* PdNi in #166, (11-20) surface plane, t_film = 6.7 Å: DFT (PBE) magnetic moment 0.54 μB per atom
* TiMoSi2 in #31: PET-MAD-S 1.6 (machine-learned potential) (remark: doubtful: it relaxed to a cell whose proportions differ from the given one's by over 8%; without LO-TO splitting) highest Γ-point phonon frequency 464 cm-1
* MoCrAl in #107: DFT (PBEsol) density of states N(E) averaged over approximately E_F ± 0.2 eV 0.891 states/eV per atom, mean Fermi speed 2.762 10⁵ m/s
* MgPbSeTe in #160, (11-20) surface plane, t_film = 4.3 Å: HSE06@PBE E_vac − E_VBM 5.63 eV